We ran r2SCAN+rVV10 on hexagonal CsSb<sub>4</sub>O<sub>6</sub>Cl (P6/mmm, hexagonal) and found that its calculated E<sub>g</sub> (direct) is 3.37 eV and its calculated SOC-corrected band gap is 3.26 eV.